Calculated properties

crystal & space group & case & method & remark & formation energy [eV] \\
\hline
ScNiAlO4 & Imma & neutral Sc-on-Ni antisite, 28-atom cell, from the pure elements & DFT-HSE06 & not the ground state; doubtful: it includes the strain energy of another functional's geometry & -2.69 \\
cotunnite-type CaH$_{2}$ & #62 & neutral vacant Ca site, Ca-rich limit, 24-atom supercell & MACE-MPA-0 (machine-learned potential) & - & 3.59 \\
Sr$_{4}$Au$_{2}$N & #139 & neutral vacant Sr site (10-fold site), pure-element reservoirs, 35-atom supercell & DFT-r2SCAN & - & 1.87 \\
Zr$_{6}$CoSn$_{2}$ & #189 & neutral vacant Zr site (13-fold site), pure-element reservoirs, 27-atom supercell & DFT (LDA) & doubtful: it includes the strain energy of another functional's geometry & 2.82 \\